First-principles data

r2SCAN ΔSCF on r2SCAN+rVV10 geometries run on clean Si-Co-Si trilayer-terminated CoSi2(111), I atom (in I3Ti; bonded to Ti, and to Co and Si of the surface) of reacted TiI4 (split into I3Ti (on Co and Si) and I (on Co and Si)), at a coverage of 0.91/nm² (remark: not checked against measurements; other products may be lower) finished: core-level I 3d5/2 binding-energy shift (relative to I bonded to Ti in gaseous titanium tetraiodide, after adding the adsorbate-free surface's work function) = -1.28 eV, initial-state part of the I 3d5/2 shift (relative to I bonded to Ti in gaseous titanium tetraiodide, after adding the adsorbate-free surface's work function) = 1.02 eV, final-state (screening) part of the I 3d5/2 shift (relative to I bonded to Ti in gaseous titanium tetraiodide, after adding the adsorbate-free surface's work function) = -2.30 eV
r2SCAN ΔSCF on r2SCAN+rVV10 geometries run on bare monoclinic HfO2(-111), I atom (in I3Ti; bonded to Ti) of reacted TiI4 (split into I3Ti (on Hf and O) and I (on Hf)), coverage 0.76 per nm² (remark: not checked against measurements; other products may be lower) finished: core-level I 3d5/2 binding-energy shift (relative to I bonded to Ti in gaseous titanium tetraiodide) = -2.02 eV, initial-state part of the I 3d5/2 shift (relative to I bonded to Ti in gaseous titanium tetraiodide) = -1.06 eV, final-state (screening) part of the I 3d5/2 shift (relative to I bonded to Ti in gaseous titanium tetraiodide) = -0.96 eV